Simulation summary

Within ωB97M-V/C-PCM//B3LYP-D4, the scission by aqueous OH⁻ of the Hf–N bond in a Hf(OH)₃-NHHf(OH)₃ cluster modeling the oxidized surface of hafnium nitride (3 further explicit waters, etchant at 1 mol/L, hydrolysis) (remark: this method missed its lab check; includes the metal's uptake of water; the metal may hold too few waters; forms with a further bridge, which can be much lower, were left out) is found to have a ΔG_RC relative to isolated reactants (T = 25 °C) of -261.2 kJ/mol, a Gibbs free energy of activation for Hf–N bond cleavage at 25 °C relative to the separated reactants of -194.7 kJ/mol and a relative Gibbs energy of the post-reaction complex (25 °C, separated reactants as zero) of -279.1 kJ/mol.

Within ωB97M-V/SMD//B3LYP-D4, the aqueous cleavage of the Ti-O bond of TiF3-OTi(OH)3 (a cluster model of TiO2) by HF (3 further explicit waters, etchant at 1 mol/L, a path on which the metal first binds the new group) (remark: this method missed its lab check; includes the metal's uptake of water; the metal may hold too few waters; forms with a further bridge, which can be much lower, were left out) is found to have a ΔG_RC relative to isolated reactants (T = 25 °C) of -37.3 kJ/mol, a G_rel of the Ti–F bond-forming, H-transfer transition state TS1 (25 °C, zero at separated reactants) of -6.9 kJ/mol, a free energy of intermediate 1 (bond not yet cleaved, new ligand other than water bound to the metal) at 25 °C with respect to the separated reactants of -78.0 kJ/mol, a Gibbs free energy change from the isolated reactants to the second transition state (hydrogen transfer) at 25 °C of -30.4 kJ/mol, a free energy of intermediate 2, with the bond unbroken and a new non-aqua ligand on the metal centre, relative to the isolated reactants at 25 °C of -56.3 kJ/mol and a free energy of the third transition state (Ti-O bond breaking) with respect to the isolated reactants at 25 °C of -23.4 kJ/mol.

Within ωB97M-V/SMD//B3LYP-D4, water-induced Ge–Si bond scission in aqueous GeH₂(SiH₃)-SiH₃ (a molecular model of SiGe) (4 further explicit waters, in pure water, direct path with no adduct) (remark: this method missed its lab check) is found to have a ΔG_RC relative to isolated reactants (T = 25 °C) of 25.0 kJ/mol, a relative Gibbs energy ΔG of the intermediate (bond cleaved, incoming group bound to the central atom, 25 °C, separated reactants as zero) of 184.0 kJ/mol and a relative Gibbs energy of the post-reaction complex (25 °C, separated reactants as zero) of 30.8 kJ/mol.

Within ωB97M-V/C-PCM//B3LYP-D4, the aqueous cleavage of the In-O bond of In(OH)2(H2O)-OGa(OH)2(H2O) (a cluster model of an oxide of In, Ga, Zn or Sn, such as IGZO or ITO) by oxalic acid (3 further explicit waters, etchant at 1 mol/L, a path on which the metal first binds the new group) (remark: this method missed its lab check; includes the metal's uptake of water; the metal may hold too few waters; forms with a further bridge, which can be much lower, were left out) is found to have a ΔG_RC relative to isolated reactants (T = 25 °C) of -71.6 kJ/mol, a G_rel of the In–O bond-forming, H-transfer transition state TS1 (25 °C, zero at separated reactants) of 11.7 kJ/mol, a free energy of intermediate 1 (bond not yet cleaved, new ligand other than water bound to the metal) at 25 °C with respect to the separated reactants of -91.3 kJ/mol, a Gibbs free energy of TS2 (In–O bond formation) relative to the separated reactants at 25 °C of -56.4 kJ/mol and a free energy of the third transition state (In-O bond breaking) with respect to the isolated reactants at 25 °C of -68.0 kJ/mol.

Within ωB97M-V/C-PCM//B3LYP-D4, the aqueous cleavage of the Si-C bond of Si(OH)2-CH2 in the ring Si(OH)2CH2(SiH2CH2) (a cluster model of SiC or SiCO) by water (3 further explicit waters, in pure water, direct path with no adduct) (remark: this method missed its lab check) is found to have a ΔG_RC relative to isolated reactants (T = 25 °C) of 12.2 kJ/mol, a Gibbs energy of the transition state relative to the separated reactants (Si-O forms, Si-C breaks and 4 H transfers, 25 °C) of 128.0 kJ/mol and a relative Gibbs energy of the post-reaction complex (25 °C, separated reactants as zero) of -146.6 kJ/mol.

the aqueous cleavage of the Si-H bond of Si-H at a corner of a ten-atom cage cut from silicon and capped with H, as on a (111) face (a cluster model of silicon) by OH⁻ with N(CH3)4⁺ (3 further explicit waters, etchant at 1 mol/L, its parts already together, associative path) was studied in LC-ωPBE-D3(BJ)/SMD//B3LYP-D4 (remark: this method missed its lab check), where its ΔG_RC relative to isolated reactants (T = 25 °C) equals 21.4 kJ/mol, its Gibbs energy of activation Δ‡G for TS1 measured from the isolated reactants (formation of the Si-O bond, 25 °C) equals 58.2 kJ/mol, its ΔG of the first intermediate (adduct) vs. separated reactants at 25 °C equals 35.6 kJ/mol, its relative free energy of TS2 at 25 °C (Si-H cleavage, separated reactants taken as zero) equals 76.9 kJ/mol, its ΔG of the second intermediate vs. separated reactants (bond broken, new group bound to the center, 25 °C) equals 57.6 kJ/mol and its relative Gibbs energy of the post-reaction complex (25 °C, separated reactants as zero) equals -60.5 kJ/mol.

Within ωB97M-V/C-PCM//B3LYP-D4, bond-breaking attack by aqueous OH⁻, with N(CH₃)₄⁺ present, on the Si–C bond of the low-k SiOCH model cluster Si(OSiH₃)(OH)₂–CH₃ (3 further explicit waters, etchant at 1 mol/L, its parts already together, associative path) (remark: this method missed its lab check) is found to have a ΔG_RC relative to isolated reactants (T = 25 °C) of -16.5 kJ/mol, a Gibbs energy of activation Δ‡G for TS1 measured from the isolated reactants (formation of the Si-O bond, 25 °C) of 29.7 kJ/mol, a Gibbs free energy change for forming the intermediate adduct from the separated reactants at 25 °C of 14.6 kJ/mol, a relative free energy of TS2 at 25 °C (Si-C cleavage and H transfer, separated reactants taken as zero) of 109.2 kJ/mol and a relative Gibbs energy of the post-reaction complex (25 °C, separated reactants as zero) of -116.0 kJ/mol.

Within LC-ωPBE-D3(BJ)/SMD//B3LYP-D4, the aqueous cleavage of the V-O bond of VO(OH)2-OVO(OH)2 (a cluster model of V2O5) by HF (3 further explicit waters, etchant at 1 mol/L, a path on which the metal first binds the new group) (remark: this method missed its lab check; includes the metal's uptake of water; the metal may hold too few waters; forms with a further bridge, which can be much lower, were left out) is found to have a ΔG_RC relative to isolated reactants (T = 25 °C) of 28.2 kJ/mol, a free energy of intermediate 1 (bond not yet cleaved, new ligand other than water bound to the metal) at 25 °C with respect to the separated reactants of -0.9 kJ/mol, a Gibbs free energy change from the isolated reactants to the second transition state (hydrogen transfer) at 25 °C of 35.6 kJ/mol, a free energy of intermediate 2, with the bond unbroken and a new non-aqua ligand on the metal centre, relative to the isolated reactants at 25 °C of 18.8 kJ/mol and a free energy of the third transition state (V-O bond breaking) with respect to the isolated reactants at 25 °C of 43.1 kJ/mol.

Within ωB97M-V/C-PCM//B3LYP-D4, the aqueous cleavage of the Si-H bond of SiF3-H by water (helped by NH3) (3 further explicit waters, etchant at 1 mol/L, associative path) (remark: this method missed its lab check) is found to have a ΔG_RC relative to isolated reactants (T = 25 °C) of 39.0 kJ/mol, a ΔG of the first intermediate (adduct) vs. separated reactants at 25 °C of -34.8 kJ/mol, a Gibbs free energy of TS2 (Si–O bond formation) relative to the separated reactants at 25 °C of -0.4 kJ/mol, a Gibbs free energy of the second intermediate (adduct) relative to the separated reactants at 25 °C of -5.5 kJ/mol, a Gibbs energy of the third transition state relative to the separated reactants (Si-H breaks and 3 H transfers, 25 °C) of 59.5 kJ/mol and a relative Gibbs energy of the post-reaction complex (25 °C, separated reactants as zero) of -127.0 kJ/mol.

H₃O⁺-mediated Si–N bond hydrolysis in SiF₃–NHSi(CH₃)₃ (SiCN cluster model) in aqueous solution (3 further explicit waters, etchant at 1 mol/L, associative path) was studied in r2SCAN-D4/SMD//B3LYP-D4 (remark: this method missed its lab check; probably too high, as the hydronium must stay beside the bond), where its ΔG_RC relative to isolated reactants (T = 25 °C) equals 31.6 kJ/mol, its ΔG of the first intermediate (adduct) vs. separated reactants at 25 °C equals 48.6 kJ/mol, its Gibbs free energy of the second intermediate (adduct) relative to the separated reactants at 25 °C equals 2.6 kJ/mol, its free energy of the H-transfer transition state TS3 relative to the isolated reactants at 25 °C equals 5.4 kJ/mol, its Gibbs energy ΔG at 25 °C of the third intermediate (an adduct) referenced to infinitely separated reactants equals -7.4 kJ/mol and its ΔG‡ of TS4 measured from the separated reactants at 25 °C (Si–N scission and H transfer) equals 32.2 kJ/mol.

water-induced In–As bond scission in aqueous In(OH)₂(H₂O)-AsH₂ (a molecular model of InAs) (6 further explicit waters, in pure water, hydrolysis) was studied in PBE0-D3(BJ)/SMD//B3LYP-D4 (remark: this method missed its lab check; includes the metal's uptake of water; the metal may hold too few waters), where its ΔG_RC relative to isolated reactants (T = 25 °C) equals -21.5 kJ/mol, its free energy of the first TS referenced to the isolated reactants, 2 H transferred, T = 25 °C equals 65.8 kJ/mol, its free energy of the intermediate with respect to the isolated reactants at 25 °C (bond unbroken, no new group on the metal center except water) equals 21.9 kJ/mol, its relative free energy of TS2 at 25 °C (In-As cleavage, separated reactants taken as zero) equals 38.6 kJ/mol and its relative Gibbs energy of the post-reaction complex (25 °C, separated reactants as zero) equals 39.8 kJ/mol.

Within ωB97M-V/SMD//B3LYP-D4, the aqueous cleavage of the Si-H bond of Si-H on the dimer of a nine-atom cage cut from Si(100) and capped with H (a cluster model of silicon) by F⁻ (3 further explicit waters, etchant at 1 mol/L, associative path) (remark: this method missed its lab check) is found to have a ΔG_RC relative to isolated reactants (T = 25 °C) of 34.4 kJ/mol, a Gibbs energy of activation Δ‡G for TS1 measured from the isolated reactants (formation of the Si-F bond, 25 °C) of 69.9 kJ/mol, a Gibbs free energy change for forming the intermediate adduct from the separated reactants at 25 °C of 51.8 kJ/mol and a ΔG(TS2, Si–H cleavage + H transfer) vs. separated reactants at 25 °C of 138.4 kJ/mol.

the aqueous cleavage of the Si-N bond of Si(OH)3-N(CH3)SiH3 (a cluster model of SiCN) by water (3 further explicit waters, in pure water, associative path) was studied in LC-ωPBE-D3(BJ)/SMD//B3LYP-D4 (remark: this method missed its lab check), where its ΔG_RC relative to isolated reactants (T = 25 °C) equals 14.2 kJ/mol, its Gibbs free energy change for forming the intermediate adduct from the separated reactants at 25 °C equals 77.6 kJ/mol, its G_rel of the second TS (Si–N bond rupture with 3 H transfers, 25 °C, isolated reactants = 0) equals 81.3 kJ/mol and its relative Gibbs energy of the post-reaction complex (25 °C, separated reactants as zero) equals -20.2 kJ/mol.

OH⁻-induced splitting of Si(GeH₃)(OH)₂-GeH₃ (SiGe model cluster) at its Si–Ge bond under aqueous conditions (4 further explicit waters, etchant at 1 mol/L, associative path) was studied in r2SCAN-D4/SMD//B3LYP-D4 (remark: this method missed its lab check), where its ΔG_RC relative to isolated reactants (T = 25 °C) equals -26.9 kJ/mol, its Gibbs energy of activation Δ‡G for TS1 measured from the isolated reactants (formation of the Si-O bond, 25 °C) equals 30.4 kJ/mol, its ΔG of the first intermediate (adduct) vs. separated reactants at 25 °C equals 0.8 kJ/mol, its ΔG of the second intermediate vs. separated reactants (bond broken, new group bound to the center, 25 °C) equals -43.4 kJ/mol, its free energy of the H-transfer transition state TS3 relative to the isolated reactants at 25 °C equals -42.3 kJ/mol and its relative Gibbs energy of the post-reaction complex (25 °C, separated reactants as zero) equals -111.6 kJ/mol.

the aqueous cleavage of the Ga-O bond of GaCl2(H2O)-OGa(OH)2(H2O) (a cluster model of Ga2O3) by OH⁻ (3 further explicit waters, etchant at 1 mol/L, hydrolysis) was studied in ωB97M-V/SMD//B3LYP-D4 (remark: this method missed its lab check; includes the metal's uptake of water; the metal may hold too few waters; forms with a further bridge, which can be much lower, were left out), where its ΔG_RC relative to isolated reactants (T = 25 °C) equals -65.3 kJ/mol, its Gibbs free energy of activation for Ga–O bond cleavage at 25 °C relative to the separated reactants equals -37.4 kJ/mol and its relative Gibbs energy of the post-reaction complex (25 °C, separated reactants as zero) equals -53.8 kJ/mol.

Within ωB97M-V/C-PCM//B3LYP-D4, HF₂⁻-induced splitting of AlF₂(H₂O)-OAl(OH)₂(H₂O) (Al₂O₃ model cluster) at its Al–O bond under aqueous conditions (3 further explicit waters, etchant at 1 mol/L, a path on which the metal first binds the new group) (remark: this method missed its lab check; includes the metal's uptake of water; the metal may hold too few waters; forms with a further bridge, which can be much lower, were left out) is found to have a ΔG_RC relative to isolated reactants (T = 25 °C) of -57.2 kJ/mol, a free energy of TS1 with respect to the isolated reactants at 25 °C (Al–F formation with 2 H transfers) of -22.1 kJ/mol and a free energy of intermediate 2, with the bond unbroken and a new non-aqua ligand on the metal centre, relative to the isolated reactants at 25 °C of -89.0 kJ/mol.

GeH₃-SiH₃ + NH₄⁺/F⁻ (aqueous Ge–Si cleavage, SiGe cluster model) (3 further explicit waters, etchant at 1 mol/L, its parts already together, direct path with no adduct) was studied in ωB97M-V/C-PCM//B3LYP-D4 (remark: this method missed its lab check), where its ΔG_RC relative to isolated reactants (T = 25 °C) equals 42.6 kJ/mol, its ΔG(INT1) relative to the separated reactants, bond broken with a new group on the center, 25 °C equals 162.8 kJ/mol, its ΔG of the second intermediate vs. separated reactants (bond broken, new group bound to the center, 25 °C) equals 161.7 kJ/mol and its relative Gibbs energy of the post-reaction complex (25 °C, separated reactants as zero) equals 45.4 kJ/mol.

acetolysis of the Si-N bond of the silicon nitride cluster model SiF₃-N(SiH₃)₂ by acetic acid in aqueous solution (3 further explicit waters, etchant at 1 mol/L, associative path) was studied in ωB97M-V/C-PCM//B3LYP-D4 (remark: this method missed its lab check), where its ΔG_RC relative to isolated reactants (T = 25 °C) equals 36.5 kJ/mol, its ΔG of the first intermediate (adduct) vs. separated reactants at 25 °C equals 20.9 kJ/mol, its Gibbs free energy of the second intermediate (adduct) relative to the separated reactants at 25 °C equals 23.8 kJ/mol, its TS3 Gibbs energy vs. free reactants (2 H transfers, 25 °C) equals 55.7 kJ/mol, its Gibbs energy ΔG at 25 °C of the third intermediate (an adduct) referenced to infinitely separated reactants equals 17.1 kJ/mol and its Gibbs energy of the fourth transition state relative to the separated reactants (Si-O forms and 3 H transfers, 25 °C) equals 45.8 kJ/mol.

the aqueous oxidation of the Ge-Ge bond of Ge(GeH3)(SiH3)(OH)-GeH3 (a cluster model of SiGe) by H2O2 (3 further explicit waters, etchant at 1 mol/L, one-step oxidation) was studied in r2SCAN-D4/SMD//B3LYP-D4 (remark: this method missed its lab check), where its ΔG_RC relative to isolated reactants (T = 25 °C) equals 17.2 kJ/mol, its TS free energy vs. isolated reactants (2 new Ge-O bonds, Ge-Ge and O-O cleaved) at 25 °C equals 108.9 kJ/mol and its relative Gibbs energy of the post-reaction complex (25 °C, separated reactants as zero) equals -346.1 kJ/mol.

Within PBE0-D3(BJ)/SMD//B3LYP-D4, the aqueous cleavage of the Si-C bond of Si(OH)2-CH2 in the ring Si(OH)2CH2(SiH2CH2) (a cluster model of SiC or SiCO) by HF (3 further explicit waters, etchant at 1 mol/L, associative path) (remark: this method missed its lab check) is found to have a ΔG_RC relative to isolated reactants (T = 25 °C) of 18.3 kJ/mol, a G_rel of the Si–F bond-forming, H-transfer transition state TS1 (25 °C, zero at separated reactants) of 66.4 kJ/mol, a Gibbs free energy change for forming the intermediate adduct from the separated reactants at 25 °C of 64.3 kJ/mol, a second transition-state free energy at 25 °C for silicon–carbon bond cleavage with 2 hydrogen transfers, referenced to infinitely separated reactants of 95.2 kJ/mol and a relative Gibbs energy of the post-reaction complex (25 °C, separated reactants as zero) of -160.1 kJ/mol.

Si–Ge oxidation by H₂O₂(aq) in SiGe modeled as the SiH₂(GeH₃)-GeH₃ cluster (1 further explicit water, etchant at 1 mol/L, one-step oxidation) was studied in r2SCAN-D4/SMD//B3LYP-D4 (remark: this method missed its lab check), where its ΔG_RC relative to isolated reactants (T = 25 °C) equals 27.7 kJ/mol, its free-energy barrier from the separated reactants for formation of the Si–O and Ge–O bonds with cleavage of the Si–Ge and O–O bonds at 25 °C equals 133.6 kJ/mol and its relative Gibbs energy of the post-reaction complex (25 °C, separated reactants as zero) equals -388.5 kJ/mol.

Within PBE0-D3(BJ)/SMD//B3LYP-D4, the acid-hydrolytic rupture of the Si–N linkage of Si(NH₂)₃-NH₂ (a molecular model of silicon nitride) by H₃O⁺ in aqueous media (6 further explicit waters, etchant at 1 mol/L, associative path) (remark: this method missed its lab check) is found to have a ΔG_RC relative to isolated reactants (T = 25 °C) of -33.0 kJ/mol, a Gibbs energy of activation Δ‡G for TS1 measured from the isolated reactants (formation of the Si-O bond, 25 °C) of -12.1 kJ/mol, a ΔG of the first intermediate (adduct) vs. separated reactants at 25 °C of -34.7 kJ/mol, a Gibbs free energy of the second intermediate (adduct) relative to the separated reactants at 25 °C of -23.9 kJ/mol, a Gibbs energy ΔG at 25 °C of the third intermediate (an adduct) referenced to infinitely separated reactants of -92.1 kJ/mol and a G(TS4) − G(separated reactants) for Si-N cleavage at 25 °C of -53.8 kJ/mol.

Within LC-ωPBE-D3(BJ)/SMD//B3LYP-D4, the Si–H bond-breaking reaction of SiH₂(OH)-H with water in the aqueous phase (3 further explicit waters, in pure water, associative path) (remark: this method missed its lab check) is found to have a ΔG_RC relative to isolated reactants (T = 25 °C) of 11.4 kJ/mol, a Gibbs free energy change for forming the intermediate adduct from the separated reactants at 25 °C of 90.7 kJ/mol, a ΔG(TS2, Si–H cleavage + H transfer) vs. separated reactants at 25 °C of 108.6 kJ/mol and a relative Gibbs energy of the post-reaction complex (25 °C, separated reactants as zero) of -69.7 kJ/mol.

H₃PO₄-assisted hydrolysis of the Si-H bond in SiH(GeH₃)₂-H, a SiGe cluster model, in water (3 further explicit waters, etchant at 1 mol/L, direct path with no adduct) was studied in ωB97M-V/SMD//B3LYP-D4 (remark: this method missed its lab check), where its ΔG_RC relative to isolated reactants (T = 25 °C) equals 25.6 kJ/mol, its Gibbs free energy of activation for Si–O bond formation, Si–H bond cleavage and 4 H transfers at 25 °C relative to the separated reactants equals 139.3 kJ/mol and its relative Gibbs energy of the post-reaction complex (25 °C, separated reactants as zero) equals -24.5 kJ/mol.